Computed values

[HSE] 2H-LiNbS2 [P63/mmc]: computed least direct gap = 1.99 eV
[HSE] NaAcS2 [I41/amd]: computed least direct gap = 3.75 eV, computed band gap with spin-orbit coupling = 3.59 eV, density = 4.68 g/cm³, energy above competing phases = -35 meV/atom